We ran DFT-LDA on a sheet of CaPS3 in R-3 (3 layers) and found that its conduction band minimum below the vacuum level is 4.3 eV. We ran PBEsol+DMFT on NbS2 in P42/mnm and found that its highest long-lived on-site d-electron moment in the paramagnetic (PM) phase is 0.162 μ_B, its highest instantaneous on-site magnetic moment of the d electrons is 1.685 μ_B and its mass enhancement factor is 1.135. When substitutional zinc on the copper site (Zn_Cu) in Cu2HgSnS2Te2 in C2 (substitution level 1/8) is calculated with hybrid DFT (HSE06), the density of states within about 0.4 eV of the Fermi energy is 0.177 states/eV per atom. We ran DFT (PBEsol) on YSi3 in I4/mmm and found that its density of states within about 0.4 eV of the Fermi energy is 0.384 states/eV per atom.